According to HSEsol, a 2D sheet of SnS2 has an EA of 5.02 eV.
According to PBEsol, the (010) surface of Hg2Zn2S3Se (Cm) (d_slab = 8.0 Å) has an EA of 4.39 eV.
According to TASK, the (100) surface of ordered In0.5Al0.5Se (C2/c) (d_slab = 12.0 Å) has an EA of 4.80 eV.
At the r2SCAN level, the (11-20) surface of InGa3PAs3 (R3m) (8.1 Å film) shows an EA of 3.87 eV.
According to r2SCAN+rVV10+SOC, the (110) surface of NaRaIrH6 (F-43m) (d_slab = 8.4 Å) (remark: doubtful: the cells may differ in a second way, such as a distortion that only some of them made, so their differences needn't come from the stated change) has an EA of 1.46 eV.
According to PBEsol, the (100) surface of wurtzite-derived BeSiN2 (d_slab = 5.0 Å) has an EA of 2.83 eV.
According to PBEsol, the (110) surface of SrCaHgAs2 (Cmc21) (12.7 Å film) has an EA of 2.56 eV.
At the HSE06 level, the (11-20) surface of CsO3Br (R3m) (16.1 Å film) shows an EA of 1.35 eV.
According to HSE06, the (11-20) surface of YScAl2N4 (R3m) (d_slab = 4.7 Å) has an EA of 2.19 eV.
At the HSE06 level, a neutral S vacancy (site 3 of 5) in a sheet of Sn2PtS5Se (27-atom cell) (remark: doubtful) shows an EA of 4.36 eV.
According to PBEsol, the (001) surface of roterbärite (CuPdBiSe3) (d_slab = 13.3 Å) has an EA of 4.71 eV.
At the r2SCAN level, the (010) surface of Cs2BaI4 (C2/m) (10.1 Å film) shows an EA of 1.76 eV.
According to r2SCAN, the (100) surface of NaNpCO5 (Pmn21) (d_slab = 4.9 Å) has an EA of 2.47 eV.
At the HISS level, a 2D sheet of Sn3ZnO4 (Amm2) (3-layer slab) (remark: doubtful) shows an EA of 2.30 eV.
According to HSE06, the (110) surface of alpha-Rb2Te (d_slab = 9.4 Å) has an EA of 1.32 eV. Measurements on Rb2Te (phase not stated) find an electron affinity of 0.5 eV.
According to PBEsol+D3(BJ), the (100) surface of Mg2Cd3STe4 (Imm2) (d_slab = 4.5 Å) has an EA of 3.05 eV.
According to HSE06, the (100) surface of Sr2Cu2CoO2S2 (I4/mmm) (7.6 Å film) (remark: doubtful) has an EA of 2.83 eV.
At the r2SCAN level, the (100) surface of Cu2InAlS4 (I-42m) (8.1 Å film) shows an EA of 4.21 eV.
At the HSE06 level, the (11-20) surface of SrCu2Se2 (P-3m1) (d_slab = 6.2 Å) shows an EA of 2.41 eV.
At the r2SCAN level, the (010) surface of Sr2HfTe4 (Pbam) (19.7 Å film) shows an EA of 3.60 eV.
According to r2SCAN, the (010) surface of NaLiTe (Pnma) (d_slab = 9.1 Å) has an EA of 2.10 eV.
At the LDA level, the (11-20) surface of K4CdBi2 (R-3m) (d_slab = 6.1 Å) shows an EA of 2.33 eV.
At the HLE16 level, the (010) surface of Si (P21/m) (9.6 Å film, hydrogen-capped) shows an EA of 4.05 eV.
At the optB86b-vdW level, the (110) surface of Rb3RhH6 (Fm-3m) (6.1 Å film) shows an EA of 1.88 eV.
At the r2SCAN+D3(BJ) level, a 2D sheet of PbZnTe2 (P3m1) (2-layer slab) (remark: doubtful) shows an EA of 4.13 eV.
At the HSEsol+SOC level, a sheet of CaThBr6 (Pmma) (1 layer) (remark: doubtful: a label or description may not fit the structure that was computed) shows an EA of 4.00 eV.
According to WC, the (010) surface of Ba2GaSnAs (P21/m) (d_slab = 9.2 Å) has an EA of 2.69 eV.
According to HSE12s, a neutral Vac_Si center (next to 4 Si) in a sheet of Si2Se (24-site supercell) (remark: doubtful) has an EA of 4.75 eV.
According to r2SCAN, the (110) surface of Rb2NaRuF6 (Fm-3m) (d_slab = 9.0 Å) has an EA of 4.03 eV.
At the r2SCAN level, the (100) surface of Na2HgSnSe4 (I-4) (d_slab = 6.7 Å) shows an EA of 3.66 eV.
According to HSE06, a 2D sheet of CaPb2O2Cl2 has an EA of 2.68 eV.
At the LAK level, the (10-10) surface of rhombohedral NaN3 (d_slab = 6.3 Å) shows an EA of 2.69 eV.